Calculated properties

monoclinic PdSiSb (P2₁/c, monoclinic) by r²SCAN -> absorptive part of the interband relative permittivity at 0.5 eV 19, absorptive part of the interband relative permittivity at 0.75 eV 25, absorptive part of the interband relative permittivity at 1 eV 28, absorptive part of the interband relative permittivity at 1.25 eV 28, absorptive part of the interband relative permittivity at 1.5 eV 28, absorptive part of the interband relative permittivity at 2 eV 36
rhombohedral intermetallic CaHfBi₂ (R3m, rhombohedral) by r²SCAN+rVV10 -> absorptive part of the interband relative permittivity at 3 eV 13, absorptive part of the interband relative permittivity at 5 eV 11
orthorhombic intermetallic Hf₃IrGa₃ (Cmcm, orthorhombic) by r²SCAN -> absorptive part of the interband relative permittivity at 0.5 eV 75, absorptive part of the interband relative permittivity at 0.75 eV 44, absorptive part of the interband relative permittivity at 1 eV 34, absorptive part of the interband relative permittivity at 1.25 eV 29, absorptive part of the interband relative permittivity at 1.5 eV 23, absorptive part of the interband relative permittivity at 2 eV 18
hexagonal intermetallic ThRh₂Ga (P6₃/mmc, hexagonal) by r²SCAN -> absorptive part of the interband relative permittivity at 0.5 eV 72, absorptive part of the interband relative permittivity at 0.75 eV 47, absorptive part of the interband relative permittivity at 1 eV 30, absorptive part of the interband relative permittivity at 1.25 eV 24, absorptive part of the interband relative permittivity at 1.5 eV 25, absorptive part of the interband relative permittivity at 2 eV 19
tetragonal intermetallic Mg₄Ir (I4/m, tetragonal) by r²SCAN -> absorptive part of the interband relative permittivity at 0.5 eV 26, absorptive part of the interband relative permittivity at 0.75 eV 32, absorptive part of the interband relative permittivity at 1 eV 35, absorptive part of the interband relative permittivity at 1.25 eV 32, absorptive part of the interband relative permittivity at 1.5 eV 20, absorptive part of the interband relative permittivity at 2 eV 21
tetragonal intermetallic Sr₄Ni₃Bi₈ (P4̄m2, tetragonal) by r²SCAN+rVV10 -> absorptive part of the interband relative permittivity at 3 eV 4.8, absorptive part of the interband relative permittivity at 5 eV 7.6
Pd6Cu5S (Immm) by r²SCAN -> absorptive part of the interband relative permittivity at 0.5 eV 70, absorptive part of the interband relative permittivity at 0.75 eV 59, absorptive part of the interband relative permittivity at 1 eV 47, absorptive part of the interband relative permittivity at 1.25 eV 37, absorptive part of the interband relative permittivity at 1.5 eV 30, absorptive part of the interband relative permittivity at 2 eV 19
Ba2Pd6ZnGe (C2/m) by r²SCAN -> absorptive part of the interband relative permittivity at 0.5 eV 39, absorptive part of the interband relative permittivity at 0.75 eV 25, absorptive part of the interband relative permittivity at 1 eV 18, absorptive part of the interband relative permittivity at 1.25 eV 18, absorptive part of the interband relative permittivity at 1.5 eV 20, absorptive part of the interband relative permittivity at 2 eV 19